DFT results

According to PBEsol, Sn3GeSe4 (space group R3m) has a cell volume per atom of 25.8 Å3/atom.
According to r²SCAN, Ba2SrLu4O9 (space group R32) has a unit-cell edge length a of 5.973 Å, a cell parameter along the c axis of 24.87 Å, a mass per unit volume of 7.822 g/cm3, an average nearest-neighbor distance ⟨dNN⟩ of 2.264 Å, a minimum first-shell coordination distance d_min of Ba of 2.743 Å and a distance from Ba to its farthest first-shell neighbor of 2.779 Å.
At the PBEsol+DMFT level, CrAu5 (space group C2/m) ([001] axis strained uniaxially by +2%) shows a largest screened d-shell local moment in the paramagnetic phase of 4.430 μ_B and a maximum equal-time d-shell moment of 4.499 μ_B.
At the PBEsol level, Sn2TeO5 (space group P-42_1c) shows a cell volume per atom of 16.9 Å3/atom.
According to PBEsol, Co3NiCu2 (space group P4mm) (under biaxial strain of +1% in the (001) plane) has a calculated band gap of 0.00 eV.
According to rMS-RPBEl, SmTlTe2 (space group R-3m) has a total magnetic moment per atom of 1.30 μB per atom.
At the r²SCAN level, Pt4Mg3Al (space group I4/mmm) shows a mass per unit volume of 12.08 g/cm3, an average nearest-neighbor distance ⟨dNN⟩ of 2.687 Å, a unit-cell edge length a of 4.148 Å, a cell parameter along the c axis of 14.06 Å and an average nearest-neighbor distance at the 12-coordinate Mg site of 2.804 Å.
At the MACE-MPA-0 (machine-learned potential) level, Ba2RuHgO6 (space group Fm-3m) shows a compression modulus of 105 GPa.
At the SevenNet-l3i5 (machine-learned potential) level, Ti3VCo4 (space group P4/mmm) (remark: doubtful: it relaxed to a cell whose proportions differ from the given one's by over 8%) shows a cell volume per atom of 12.9 Å3/atom.
According to r²SCAN, CaTiCl6 (space group R-3) has a cell volume per atom of 25.3 Å3/atom.
According to mTASK, TiCrIr6 (space group P4/mmm) has a total magnetic moment per atom of 0.18 μB per atom.
According to r²SCAN, BaTaAs2 (space group P6_3/mmc) has a cell volume per atom of 24.4 Å3/atom.